Computed values

At the r²SCAN level, tetragonal strontium rhodium iridium germanide Sr2RhIr3Ge4 in P-4m2 shows a minimum Ir–Ge interatomic distance of 2.50 Å, a minimum Rh–Ge interatomic distance of 2.50 Å and a minimum Sr–Ir interatomic distance of 3.29 Å.
According to r²SCAN, TaNb2Mo3 in P4/mmm has a minimum Nb–Mo interatomic distance of 2.78 Å and a minimum Ta–Mo interatomic distance of 2.79 Å.
At the r²SCAN level, cubic Zr-Ru compound ZrRu2 in Fd-3m shows a smallest ruthenium–ruthenium separation d_min of 2.59 Å and a minimum Zr–Ru interatomic distance of 3.04 Å.
According to r2SCAN+rVV10, rhombohedral potassium scandium zirconium telluride K3Sc3ZrTe8 in R-3m has a minimum Sc–Te interatomic distance of 2.93 Å, a minimum Zr–Te interatomic distance of 2.94 Å and a minimum K–Te interatomic distance of 3.45 Å.
According to r2SCAN+rVV10, monoclinic C2H2BrN3Zn in P21/c has a minimum C–H interatomic distance of 1.08 Å, a minimum C–N interatomic distance of 1.32 Å, a minimum Zn–N interatomic distance of 1.99 Å and a minimum Zn–Br interatomic distance of 2.35 Å.
According to r²SCAN, orthorhombic scandium titanium nickel hydride ScTiNi2H6 in Amm2 has a minimum Ni–H interatomic distance of 1.60 Å, a minimum Ti–H interatomic distance of 1.97 Å and a minimum Sc–H interatomic distance of 2.08 Å.
According to r²SCAN, cubic lithium zinc fluoride Li6ZnF8 in Fm-3m has a minimum Zn–F interatomic distance of 1.99 Å and a minimum Li–F interatomic distance of 2.04 Å.
At the r2SCAN+U level, lammerite (cupric arsenate) in P21/c shows a minimum As–O interatomic distance of 1.67 Å and a minimum Cu–O interatomic distance of 1.92 Å.
According to r²SCAN, W5RhIr4 in P4/mmm has a minimum W–Rh interatomic distance of 2.75 Å, a smallest iridium–iridium separation d_min of 2.76 Å, a minimum W–Ir interatomic distance of 2.76 Å and a smallest tungsten–tungsten separation d_min of 2.76 Å.
According to r²SCAN, monoclinic Pd-Ag-Ga compound Pd6Ag3Ga in P21/m has a minimum Pd–Ga interatomic distance of 2.51 Å, a smallest palladium–palladium separation d_min of 2.70 Å and a minimum Pd–Ag interatomic distance of 2.74 Å.
According to r2SCAN+rVV10, C16H11BrO in Pc has a minimum C–H interatomic distance of 1.08 Å, a minimum C–O interatomic distance of 1.23 Å, a smallest carbon–carbon separation d_min of 1.35 Å and a minimum C–Br interatomic distance of 1.90 Å.
According to r²SCAN, monoclinic Mn-Pt compound MnPt4 in C2/m has a minimum Mn–Pt interatomic distance of 2.73 Å and a smallest platinum–platinum separation d_min of 2.73 Å.
At the r²SCAN level, Tl2CrZr2S6 in C2/m shows a minimum Cr–S interatomic distance of 2.47 Å, a minimum Zr–S interatomic distance of 2.56 Å and a minimum Tl–S interatomic distance of 3.18 Å.
At the r²SCAN level, tetragonal Ti-Ta-Ni-Pt compound TiTaNiPt in P4mm shows a minimum Ta–Ni interatomic distance of 2.56 Å and a minimum Ti–Pt interatomic distance of 2.63 Å.
According to r²SCAN, orthorhombic Mo-Rh-Pt compound Mo2RhPt5 in Amm2 has a smallest platinum–platinum separation d_min of 2.67 Å, a minimum Rh–Pt interatomic distance of 2.68 Å, a minimum Mo–Pt interatomic distance of 2.74 Å and a minimum Mo–Rh interatomic distance of 2.75 Å.
At the r2SCAN+rVV10 level, cubic rubidium calcium cadmium bromide Rb4CaCd3Br12 in Im-3m shows a minimum Cd–Br interatomic distance of 2.70 Å, a minimum Ca–Br interatomic distance of 2.80 Å and a minimum Rb–Br interatomic distance of 3.89 Å.